Simulation summary

At the BEEF-vdW level, Os2Pt2Ag (P-3m1) shows an E_form of 0.04 eV/atom.

At the r²SCAN level, CaIrP (Pnma) shows an E_form of -0.93 eV/atom.

According to r²SCAN, RaRh2 (Fd-3m) has an E_form of 0.06 eV/atom.

At the r²SCAN level, Cs3KF4 (Pm-3m) shows an E_form of -2.83 eV/atom.

At the HSE06+D3 level, orthorhombic PbO shows an E_form of -1.04 eV/atom. In the lab, PbO (Pbcm) shows a formation enthalpy of -218 kJ/mol (298 K, yellow form).

According to r²SCAN+D4, NbBO4 (I41/amd) has an E_form of -2.84 eV/atom.

According to PBE, CsTa3Se6 (P-62m) has an E_form of -0.98 eV/atom.

At the r²SCAN level, Ba3AlSnF5 (R-3m) shows an E_form of -3.20 eV/atom.

At the r²SCAN+rVV10 level, HgCd2Br4Cl2 (R-3m) shows an E_form of -0.99 eV/atom.

According to r²SCAN+rVV10, RhAs3 (Im-3) has an E_form of -0.50 eV/atom.

According to r²SCAN, Gd3YO6 (R-3) has an E_form of -3.74 eV/atom.

According to r²SCAN, CaNi3 (R-3m) has an E_form of -0.12 eV/atom.

According to r²SCAN, LaHCl (P4/nmm) has an E_form of -1.53 eV/atom.

According to r²SCAN, Ni3Sb2Se2 (P-3m1) has an E_form of -0.28 eV/atom.

At the PBE level, LaIr3 (Pm-3m) shows an E_form of -0.11 eV/atom.

According to r²SCAN+rVV10, K3BP2 (Immm) has an E_form of -0.53 eV/atom.

According to r²SCAN+rVV10, Te2I (P4/nmm) has an E_form of -0.01 eV/atom.

At the r²SCAN level, SmNi4Ge (Cmmm) shows an E_form of -0.46 eV/atom.

According to r²SCAN, ThCr2Si2-type BaCo2As2 (spin-unpolarized) has an E_form of -0.60 eV/atom.

At the r²SCAN level, NaMg4V3O12 (I-42d) shows an E_form of -2.80 eV/atom.

At the HSE06+D3 level, CsAs4O6I (P6/mmm) shows an E_form of -1.34 eV/atom.

At the r²SCAN level, ZrCu4In (F-43m) shows an E_form of -0.16 eV/atom.

At the r²SCAN level, CaTa6Ru3 (P4/mmm) (spin-unpolarized) shows an E_form of -0.24 eV/atom.

According to r²SCAN+rVV10, Na2BaSiTe4 (I-42m) has an E_form of -1.03 eV/atom.

According to PBE, Y2B2Cl (P-6m2) has an E_form of -0.99 eV/atom.

According to r²SCAN+U, TlBiMoO6 (Cm) has an E_form of -1.47 eV/atom.

According to r²SCAN, β-K2SO4-type Rb2MoO4 has an E_form of -2.27 eV/atom. As measured, Rb2MoO4 (C2/m) has a formation enthalpy of -1493.7 kJ/mol.

At the HSE06+D3 level, PbAsO3Cl (R-3) shows an E_form of -1.32 eV/atom.

According to r²SCAN, ZrTa4B10 (P-6m2) has an E_form of -0.77 eV/atom.

At the PBE level, BaYAu2Ge2 (P-6m2) shows an E_form of -0.76 eV/atom.

At the r²SCAN level, TlAlF4 (I4/mcm) shows an E_form of -3.27 eV/atom.

At the r²SCAN+rVV10 level, PbSn(BO3)2 (R-3) shows an E_form of -2.19 eV/atom.